Computed values

Within LAK, the (11-20) surface of rhombohedral BiSb (bismuth antimonide) (R3m, no. 160) (film thickness 6.7 Å) is found to have an electron affinity χ of 4.19 eV.

A Cu(Al)⁰ center (next to 8 Al and 4 W) in tetragonal WMoCuAl5 (P4/mmm, no. 123) (32-atom supercell, elemental reference states) was studied in PET-OMAD-S (machine-learned potential), where its defect formation enthalpy ΔH_f equals 0.40 eV.